a free-standing (111) film of 6 cation layers cut from polar orthorhombic (Pca21) ZrO2, polar axis c, with 1 × (OH⁻ added on the positive face and H⁺ added on the negative face), doped with 2 Al for Zr and 1 O vacancy per 46 Å² cell, dopants in the outermost cation layer at the polarization's negative face by r2SCAN on r2SCAN+rVV10 geometries (remark: not checked against measurements; includes a lasting rearrangement of the host) -> Al incorporation energy with corundum as the source and monoclinic ZrO2 as the sink 0.654 eV per Al